Compound; Space group; System; Method; Remark; Result; measured
FeRbS₂O₈; P3̄, no. 147; N_O (4-fold site), sublattice concentration 1/24; LDA; not the ground state; "calculated widest gap in the density of states around EF 0.585 eV; calculated E_LUMO − E_HOMO 0.000 eV"; -
Sn₂HfSe₆; -; Ta_Hf in a sheet, sublattice concentration 1/4; r2SCAN; -; "calculated widest gap in the density of states around EF 0.553 eV; calculated E_LUMO − E_HOMO 0.000 eV"; -
sinoite (disilicon dinitride oxide); -; Na_Si, sublattice concentration 1/12; MS-B86bl; -; "calculated widest gap in the density of states around EF 4.095 eV; calculated E_LUMO − E_HOMO 0.430 eV"; -
ZnN₂F₂; C2/m, no. 12; -; r2SCAN+D3(BJ)-ATM; -; "calculated widest gap in the density of states around EF 5.522 eV; calculated E_LUMO − E_HOMO 5.522 eV"; -
Ga₃In₂P₃As₂; R3m, no. 160; neutral V_Ga (site 3 of 3), simulation box of 40 atoms; HSE06; doubtful: the run may have ended in a false, metastable or unconverged electronic or spin state; "calculated widest gap in the density of states around EF 0.945 eV; calculated E_LUMO − E_HOMO 0.000 eV"; -
Zn₃Mg₃S₄Te₂; P3m1, no. 156; As_S (site 2 of 4), sublattice concentration 1/12; PBEsol+D3(BJ); -; "calculated widest gap in the density of states around EF 0.286 eV; calculated E_LUMO − E_HOMO 0.000 eV"; -
Ge2As2Te5; P-3m1; Cl substituting for Te (next to 3 As), 5% Cl; LDA; -; "calculated widest gap in the density of states around EF 0.326 eV; calculated E_LUMO − E_HOMO 0.000 eV"; -
ZrCdTlF₇; Cmcm, no. 63; neutral V_Tl, simulation box of 40 atoms; DD-RSH-CAM; -; "calculated widest gap in the density of states around EF 4.860 eV; calculated E_LUMO − E_HOMO 3.495 eV; total magnetization of the cell 1 μB; largest single-site spin moment (m_max) 0.523 μB"; -
ZrY₂O₅; C2/c, no. 15; -; HSEsol; -; "calculated widest gap in the density of states around EF 5.862 eV; calculated E_LUMO − E_HOMO 5.862 eV"; -
rubidium hexafluorohafnate(IV) (Rb₂HfF₆); P3̄m1, no. 164; Ca_Rb, sublattice concentration 1/6; HSE06; -; "calculated widest gap in the density of states around EF 7.831 eV; calculated E_LUMO − E_HOMO 0.000 eV; total magnetization of the cell 1 μB; largest single-site spin moment (m_max) 0.092 μB"; -
ZnCdMgS₃; Cm, no. 8; neutral Hᵢ, simulation box of 36 atoms; r2SCANh; -; "calculated widest gap in the density of states around EF 1.734 eV; calculated E_LUMO − E_HOMO 0.973 eV; total magnetization of the cell 1 μB; largest single-site spin moment (m_max) 0.168 μB"; -
PdZrBa₂O₆; Fm3̄m, no. 225; -; LDA; -; "calculated widest gap in the density of states around EF 1.043 eV; calculated E_LUMO − E_HOMO 1.043 eV"; -
Pb₄CaS₅; I4/m, no. 87; neutral V_S (next to 1 Ca and 5 Pb), simulation box of 30 atoms; N12; -; "calculated widest gap in the density of states around EF 0.720 eV; calculated E_LUMO − E_HOMO 0.720 eV"; -
MgIn2Se4; P-42m; neutral Mg vacancy, 28-atom cell; PBEsol; -; "calculated widest gap in the density of states around EF 0.315 eV; calculated E_LUMO − E_HOMO 0.315 eV"; -
potassium metatantalate (KTaO₃); R3̄, no. 148; neutral Liᵢ, simulation box of 40 atoms; PBEsol; -; "calculated widest gap in the density of states around EF 3.963 eV; calculated E_LUMO − E_HOMO 0.000 eV"; KTaO3 (Pm-3m): band gap = 3.5 eV (n-type)
Al₂GaInO₆; R3̄, no. 148; Sn_In, sublattice concentration 1/4; PBEsol+U; -; "calculated widest gap in the density of states around EF 2.734 eV; calculated E_LUMO − E_HOMO 0.000 eV"; -